With DFT-HSE06, we obtain for rhombohedral ScGa6AlO12 [R3, No. 146] a theoretical band-gap energy (incl. SOC) of 5.11 eV.